Computed values

Formula	Symmetry	Case	Method	Result
CuInOS	#25	-	MACE-MPA-0 (machine-learned potential)	cell volume per atom 18 Å³ per atom
CsRbHfF6	P3m1	-	PBE	formation energy from the elements -3.4 eV/atom
Y3Sc2Al2N7 (yttrium scandium aluminum nitride)	#160	-1.5% biaxial strain in the (0001) plane	r²SCAN	theoretical energy band gap 0.5 eV
LuYAl2O6 (lutetium yttrium aluminum oxide)	#155	-	MACE-MPA-0 (machine-learned potential)	cell volume per atom 10 Å³ per atom
IrMoO5 (iridium molybdenum oxide)	#38	-0.8% biaxial strain in the (001) plane	r²SCAN	unit cell dimension a 3.733 Å; cell length b 3.890 Å; c-axis lattice parameter 12.43 Å; ρ 6.776 g cm⁻³; average nearest-neighbour interatomic distance 1.875 Å; distance from iridium to the closest atom in its first coordination shell 1.867 Å
ZnHgSSe	R3m	+1% uniaxial strain along [11-20]	Stillinger-Weber (force field)	cell volume per atom 24 Å³ per atom
ScGaN2 (scandium gallium nitride)	#166	+0.5% biaxial strain in the (10-10) plane	PBE	unit cell dimension a 3.137 Å; c-axis lattice parameter 15.03 Å; ρ 5.529 g cm⁻³; average nearest-neighbour interatomic distance 2.174 Å; distance from nitrogen to the closest atom in its first coordination shell 2.158 Å; longest N–neighbour distance in the first coordination sphere 2.234 Å
HfZr2NbO8 (hafnium zirconium niobium oxide)	#115	+1.5% biaxial strain in the (001) plane	PBE	E_strained − E_unstrained 8.106 meV atom⁻¹; mean in-plane stress σ∥ (positive = tensile) 7.862 GPa